DFT (r2SCAN) gives chlorine substituting for ruthenium at an off-centre position in Ru (P6_3/mmc, #194) (periodic simulation cell of 96 sites) an intermediate principal value of the double-force tensor of 8.0 eV and a highest eigenvalue of the force-dipole tensor of 11.4 eV.